- gaseous Al(NMe2)(OiPr)2: PBE0-D3(BJ) molecular dipole 1.03 D, energy of the highest occupied molecular orbital -6.17 eV, computed HOMO–LUMO gap 5.84 eV, zero-point vibrational energy (ZPVE) 734.5 kJ/mol, S° at T = 298 K 548 J/(mol K), strongest infrared absorption peak, harmonic wavenumber 1213 cm-1
- gaseous Hf(NEtMe)4, name: tetrakis(ethylmethylamido)hafnium (TEMAH): ωB97M-V without VV10//ωB97X-D3(BJ) μ_tot 0.17 D
- gaseous In(SiCl3)Cl2: PBE0-D3(BJ) molecular dipole 2.11 D, energy of the highest occupied molecular orbital -8.48 eV, computed HOMO–LUMO gap 5.93 eV, zero-point vibrational energy (ZPVE) 21.7 kJ/mol, S° at T = 298 K 465 J/(mol K), strongest infrared absorption peak, harmonic wavenumber 594 cm-1
- gaseous Mn(iPr-amd)2, iPr-amd: N,N'-diisopropylacetamidinato: PBE0-D3(BJ) molecular dipole 0.08 D, energy of the highest occupied molecular orbital -5.29 eV, computed HOMO–LUMO gap 4.93 eV, zero-point vibrational energy (ZPVE) 1278.8 kJ/mol, S° at T = 298 K 781 J/(mol K), strongest infrared absorption peak, harmonic wavenumber 1568 cm-1
- gaseous AlCl(NH3), name: amminechloroaluminium: ωB97M-V without VV10//ωB97X-D3(BJ) μ_tot 5.07 D
- isolated Be⁰–Sb⁰ atom pair, lowest state found, a positive value means Sb is the positive end of the dipole: scalar-relativistic r2SCAN electric dipole moment at an internuclear distance of 0.125 Å 2.79 D, electric dipole moment at an internuclear distance of 0.15 Å -0.55 D, electric dipole moment at an internuclear distance of 0.2 Å 0.04 D, electric dipole moment at an internuclear distance of 0.25 Å 0.13 D, electric dipole moment at an internuclear distance of 0.3 Å -0.03 D, electric dipole moment at an internuclear distance of 0.35 Å -0.38 D
- gaseous Ir(SiHCl2)(CO)2: ωB97X-D3(BJ) μ_tot 0.99 D
- gaseous MoH(OH)(CO)5: ωB97X-D3(BJ) μ_tot 1.02 D
- an isolated pair of neutral Ne and Pt atoms, lowest electronic state found, positive if the Pt end is positive: scalar-relativistic r2SCAN electric dipole moment at an internuclear distance of 0.25 Å 1.98 D, electric dipole moment at an internuclear distance of 0.3 Å 1.27 D, electric dipole moment at an internuclear distance of 0.35 Å 0.88 D, electric dipole moment at an internuclear distance of 0.4 Å 0.04 D, electric dipole moment at an internuclear distance of 0.45 Å -1.06 D, electric dipole moment at an internuclear distance of 0.5 Å -0.52 D
- gaseous Cu(CH3N(CH3)NH): ωB97X-D3(BJ) μ_tot 2.84 D
- gaseous ZnCl2: PBE0-D3(BJ) magnitude of the electric dipole moment, μ 0.00 D, HOMO level -9.17 eV, computed HOMO-LUMO gap 7.49 eV, zero-point vibrational energy (ZPVE) 6.6 kJ/mol, standard-state entropy at 298 K 274 J/(mol K)
- gaseous Hf(OMe)4(NH3): PBE0-D3(BJ) molecular dipole 1.65 D, energy of the highest occupied molecular orbital -7.09 eV, computed HOMO–LUMO gap 6.69 eV, zero-point vibrational energy (ZPVE) 533.0 kJ/mol, S° at T = 298 K 596 J/(mol K), strongest infrared absorption peak, harmonic wavenumber 1169 cm-1
- gaseous CFBr3, name: tribromofluoromethane: ωB97M-V without VV10//ωB97X-D3(BJ) μ_tot 0.57 D, static isotropic electronic polarizability α_iso 11.7 Å³
- gaseous InBrI, name: bromoiodoindium: ωB97M-V without VV10//ωB97X-D3(BJ) μ_tot 2.09 D
- an isolated pair of neutral Sc and Sn atoms, lowest electronic state found, positive if the Sn end is positive: scalar-relativistic r2SCAN electric dipole moment at an internuclear distance of 2 Å -3.44 D, electric dipole moment at an internuclear distance of 2.2 Å -4.48 D, electric dipole moment at an internuclear distance of 2.4 Å -3.32 D
- gaseous GaMe(AsH3), name: (arsine)(methyl)gallium: ωB97M-V without VV10//ωB97X-D3(BJ) μ_tot 1.36 D
- isolated Br⁰–Mo⁰ atom pair, lowest state found, a positive value means Mo is the positive end of the dipole: scalar-relativistic r2SCAN electric dipole moment at an internuclear distance of 2.2 Å 2.96 D
- gaseous Zn(CH3CH(CH3)O)(C2H5): ωB97X-D3(BJ) μ_tot 1.41 D
- gaseous Ca(iPr-fmd)2, iPr-fmd: N,N'-diisopropylformamidinato: PBE0-D3(BJ) molecular dipole 0.00 D, energy of the highest occupied molecular orbital -5.56 eV, computed HOMO–LUMO gap 5.19 eV, zero-point vibrational energy (ZPVE) 1130.7 kJ/mol, S° at T = 298 K 704 J/(mol K), strongest infrared absorption peak, harmonic wavenumber 1616 cm-1
- isolated Ar⁰–Tc⁰ atom pair, lowest state found, a positive value means Tc is the positive end of the dipole: scalar-relativistic r2SCAN electric dipole moment at an internuclear distance of 0.25 Å -0.11 D, electric dipole moment at an internuclear distance of 0.3 Å -0.40 D, electric dipole moment at an internuclear distance of 0.35 Å -1.53 D, electric dipole moment at an internuclear distance of 0.4 Å -3.02 D, electric dipole moment at an internuclear distance of 0.45 Å 0.15 D, electric dipole moment at an internuclear distance of 0.5 Å -0.13 D
- gaseous Al(C2H5)3: PBE0-D3(BJ) magnitude of the electric dipole moment, μ 0.00 D, HOMO level -6.91 eV, computed HOMO-LUMO gap 6.45 eV, zero-point vibrational energy (ZPVE) 506.6 kJ/mol, standard-state entropy at 298 K 437 J/(mol K)
- gaseous C2H5Cl, name: chloroethane: ωB97M-V without VV10//ωB97X-D3(BJ) μ_tot 2.08 D, static isotropic electronic polarizability α_iso 6.29 Å³
- an isolated pair of neutral Na and Rh atoms, lowest electronic state found, positive if the Rh end is positive: scalar-relativistic r2SCAN electric dipole moment at an internuclear distance of 0.5 Å 2.32 D, electric dipole moment at an internuclear distance of 0.6 Å 1.87 D, electric dipole moment at an internuclear distance of 0.7 Å -0.42 D, electric dipole moment at an internuclear distance of 0.8 Å -2.09 D, electric dipole moment at an internuclear distance of 0.9 Å -2.89 D, electric dipole moment at an internuclear distance of 1 Å -3.11 D
- isolated F⁰–Mn⁰ atom pair, lowest state found, a positive value means Mn is the positive end of the dipole: scalar-relativistic r2SCAN electric dipole moment at an internuclear distance of 0.4 Å 1.76 D, electric dipole moment at an internuclear distance of 0.45 Å 0.34 D, electric dipole moment at an internuclear distance of 0.5 Å -0.14 D, electric dipole moment at an internuclear distance of 0.6 Å -0.87 D, electric dipole moment at an internuclear distance of 0.7 Å -1.80 D, electric dipole moment at an internuclear distance of 0.8 Å -3.84 D